With MS0, we obtain for LaCeNi2O6 (R32) (remark: doubtful: the cells may be in different spin or electronic states, so their differences needn't come from the stated change) an energy of formation of -2.4 eV/atom.

With MS-B86bl, we obtain for AlInBAs3 (No. 8) (remark: doubtful: it includes the strain energy of another functional's geometry) an energy of formation of -0.1 eV/atom.

Calculations on Ru2W2CN (No. 6) with vdW-DF-cx (remark: doubtful: it includes the strain energy of another functional's geometry) yield an energy of formation of 0.1 eV/atom.

With HSE, we obtain for HfLuNO2 (No. 24) an energy of formation of -3.0 eV/atom.

Calculations on Cd2KBO3BrCl (No. 146) with r²SCAN yield an energy of formation of -1.8 eV/atom.

Calculations on GaMoTa (No. 107) with PET-OMat-S (machine-learned potential) yield an energy of formation of -0.2 eV/atom.

Calculations on Ga5As4Sb (No. 160) with LDA yield an energy of formation of -0.3 eV/atom.

With r²SCAN, we obtain for TiTaCu2Ge4 (P4mm) an energy of formation of -0.3 eV/atom.

Calculations on GaIr2Zr (No. 139) with MACE-MPA-0 (machine-learned potential) yield an energy of formation of -0.7 eV/atom.

With r²SCAN, we obtain for Pd3NbMg2 (No. 123) an energy of formation of -0.6 eV/atom.

With GGA-PBEsol, we obtain for Mo2Nb2TiN5 (No. 156) an energy of formation of -1.1 eV/atom.

Calculations on MgCaBa (No. 107) with GGA-PBEsol yield an energy of formation of 0.0 eV/atom.

Calculations on Ag2PbSe2 (No. 139) with r²SCAN yield an energy of formation of -0.3 eV/atom.

With rVV10, we obtain for AuAsSe4 (No. 2) an energy of formation of 0.1 eV/atom.

In the lab, NaN3 (R-3m) shows a formation enthalpy of 21.25 kJ/mol, or 0.05506 eV/atom (298 K). With GGA-PBEsol, we obtain for NaN3 (C2/m) an energy of formation of -0.2 eV/atom.

Calculations on PtCoMoTa (No. 47) with RPA@r²SCAN yield an energy of formation of -0.3 eV/atom.

With rVV10, we obtain for NbSnS3Se (No. 156) an energy of formation of -0.7 eV/atom.

With PET-OMat-S (machine-learned potential), we obtain for Hg2NiCo (No. 123) (remark: not the ground state) an energy of formation of 0.4 eV/atom.

Calculations on AgMg3Ba2 (No. 166) with r²SCAN yield an energy of formation of -0.1 eV/atom.

With r²SCAN, we obtain for SrZnAg (P-6m2) an energy of formation of -0.3 eV/atom.

Calculations on AlLuSi (No. 109) with GGA-PBEsol yield an energy of formation of -0.5 eV/atom.

Calculations on CuTa (No. 63) with r²SCAN yield an energy of formation of 0.1 eV/atom.

Calculations on BTeF (No. 38) with RPA@r²SCAN yield an energy of formation of -1.0 eV/atom.

With PET-MAD-S 1.6 (machine-learned potential), we obtain for Ba2Ag2SeTeF2 (P4mm) an energy of formation of -2.3 eV/atom.

With r²SCAN, we obtain for AuNb3N (No. 221) an energy of formation of -0.6 eV/atom.

With GGA-PBEsol, we obtain for Mg2SrAs2 (No. 139) an energy of formation of -0.8 eV/atom.

With rMS-RPBEl, we obtain for Zr3HfTi2Ge2Si (Amm2) an energy of formation of -0.8 eV/atom.

When CaV2O6 (C2/m) is measured, the formation enthalpy is -2329.3 kJ/mol (single crystal, 298 K). Calculations on CaV2O6 (calcium metavanadate) (No. 12) with r²SCAN yield an energy of formation of -2.8 eV/atom.

With r²SCAN, we obtain for Pt5Ba (No. 191) an energy of formation of -0.6 eV/atom.

With r²SCAN+rVV10, we obtain for CdCaCs2Br6 (No. 225) (remark: doubtful: it includes the strain energy of another functional's geometry) an energy of formation of -2.0 eV/atom.

With WC, we obtain for BiAlBa2O6 (No. 225) (remark: doubtful: it includes the strain energy of another functional's geometry) an energy of formation of -2.3 eV/atom.

Calculations on Zn3Sc4Si (No. 166) with r²SCAN yield an energy of formation of -0.5 eV/atom.